Simulation summary

formula  symmetry  system  theory  energy of formation [eV per atom]
XeTe2O2F10  P21/c  -  r2SCAN+rVV10  -1.73
Ti3GaC2  P63/mmc  -  r2SCAN  -0.93
CaPtCu  Imma  -  r2SCAN+rVV10  -0.68
Bi2O2Te  I4/mmm  -  HSE06  -0.82
Ca7GaNb8F48  P-1  -  r2SCAN  -3.53
CsHf2(AsO4)3  R-3c  -  r2SCAN  -2.32
TiSn7O16  Immm  without spin polarization  r2SCANh  -2.04
Cu2HfGa  Fm-3m  -  r2SCAN+rVV10  -0.29
MnFeSi  Pnma  -  r2SCAN  -0.35
Sr2Y2O5  Cmcm  -  r2SCAN  -3.44
AgMgGaSe3  C2221  -  r2SCAN+rVV10  -0.82
NaPrO2  I41/amd  -  r2SCAN  -2.81
Hf2Be2Tl  P4/mbm  -  r2SCAN  -0.17
Ge2Sb2Se5  P-3m1  -  r2SCAN+rVV10  -0.23
nickel selenate (NiSeO4)  Cmcm  -  r2SCAN  -0.88
holmium oxysulfide (Ho2O2S)  P-3m1  -  r2SCAN  -3.58